- AlN [P63mc], ordered alloy with B on 1 of 8 Al sites, wurtzite structure, neutral Al7BN8 cell of symmetry P3m1, in tension along [0001], other stresses relaxed: RPBE (remark: not checked against measurements; the structure may change to another form before the highest stress; earlier instabilities weren't tested) engineering strain at the peak of the tensile stress–strain curve 19.1 %, relative change in ideal tensile strength (ITS) compared with the undoped material -20.0 %
- W5Si3 [I4/mcm], W5Si3-type structure, in tension along [100], other stresses relaxed: RPBE (remark: not checked against measurements) engineering strain at the peak of the tensile stress–strain curve 17.5 %
- titanium diboride (TiB2) [P6/mmm], AlB2-type structure, in tension along [2-1-10], other stresses relaxed: RPBE (remark: not checked against measurements; in r2SCAN an instability sets in before the peak) engineering strain at the peak of the tensile stress–strain curve 25 %